Within DFT (r2SCAN), Zr2Ir4P3 in #189 is found to have an average Bader charge of Zr of 1.79 e, an average Bader charge of Ir of -0.70 e and an average Bader charge of P of -0.25 e.

Within DFT (r2SCAN), Ca2LaSnO in #123 is found to have an average Bader charge of Ca of 1.30 e, an average Bader charge of La of 1.28 e, an average Bader charge of Sn of -2.35 e and an average Bader charge of O of -1.53 e.

Within DFT (r2SCAN), Rb2PbBe2F8 in R-3m is found to have an average Bader charge of Rb of 0.91 e, an average Bader charge of Pb of 1.66 e, an average Bader charge of Be of 1.78 e and an average Bader charge of F of -0.88 e.

TbPdAl in #189 was studied in DFT (r2SCAN), where its average Bader charge of Tb equals 1.50 e, its average Bader charge of Pd equals -2.27 e and its average Bader charge of Al equals 0.76 e.

Ba6PoO8 in Fm-3m was studied in DFT (r2SCAN), where its average Bader charge of Ba equals 1.52 e, its average Bader charge of Po equals 2.22 e and its average Bader charge of O equals -1.41 e.

Cs3La2PuSe6 in C2/m was studied in r2SCAN+rVV10, where its average Bader charge of Cs equals 0.77 e, its average Bader charge of La equals 1.86 e, its average Bader charge of Pu equals 1.76 e and its average Bader charge of Se equals -1.30 e.

CaCl2-type calcium dibromide in #58 was studied in r2SCAN+rVV10, where its average Bader charge of Ca equals 1.58 e and its average Bader charge of Br equals -0.79 e.

SrSO4 in Pnma was studied in DFT (r2SCAN), where its average Bader charge of Sr equals 1.72 e, its average Bader charge of S equals 4.07 e and its average Bader charge of O equals -1.45 e.

Within DFT (r2SCAN), V3Cr3As2 in R32 is found to have an average Bader charge of V of 0.70 e, an average Bader charge of Cr of 0.19 e and an average Bader charge of As of -1.34 e.

Ca4AgZn3 in #166 was studied in DFT (r2SCAN), where its average Bader charge of Ca equals 1.30 e, its average Bader charge of Ag equals -1.40 e and its average Bader charge of Zn equals -1.27 e.

Rb3Cu2F6 in #139 was studied in r2SCAN+U, where its average Bader charge of Rb equals 0.89 e, its average Bader charge of Cu equals 1.08 e and its average Bader charge of F equals -0.81 e.

MnFe2Te3 in P21/m was studied in r2SCAN+rVV10, where its average Bader charge of Mn equals 0.83 e, its average Bader charge of Fe equals 0.46 e and its average Bader charge of Te equals -0.58 e.